DFT results

Q: What does DFT-PBEsol give for the (110) facet of zinc-blende cadmium(II) oxide (film thickness 5.4 Å)?
A: The mean nearest-neighbor separation is 2.100 Å and the film thickness (nucleus to nucleus) is 3.594 Å.

Task: estimate the DFT-PBE result for an atomically thin sheet of Si5C3.
Answer: mean nearest-neighbor separation 1.862 Å, distance between the outermost atomic planes 0.000 Å, length of lattice vector a 6.596 Å, C–neighbour distance averaged over the 3 closest atoms 1.840 Å and Si–neighbour distance averaged over the 3 closest atoms 1.951 Å

Q: What does DFT-PBE give for the (001) facet of ZrHf2CN2 (space group I4/mmm, no. 139) (film thickness 20.8 Å)?
A: The mean nearest-neighbor separation is 2.261 Å, the film thickness (nucleus to nucleus) is 18.57 Å and the min. internuclear distance is 2.166 Å.

Q: What does DFT-PBEsol give for the (0001) surface of AlGaO3 (space group R-3) (4.4 Å film)?
A: The mean nearest-neighbor separation is 1.807 Å, the film thickness (nucleus to nucleus) is 2.759 Å and the min. internuclear distance is 1.785 Å.